Simulation summary

Pb2CN2BrCl in Cm, No. 8 | AM05 (remark: doubtful: it includes the strain energy of another functional's geometry) | energy of mixing from Pb2CN2Cl2 and Pb2CN2Br2 in the C2/m structure: 1.732 meV/atom